Calculated properties

(1 1 1) CaF2-type CoSi2 surface, 12.3 Å film | DFT-LDA | DOS near EF (about ±0.2 eV): 0.521 states/eV per atom
VS2 (No. 164), sheet, 2 layers | r2SCAN meta-GGA | DOS near EF (about ±0.2 eV): 0.682 states/eV per atom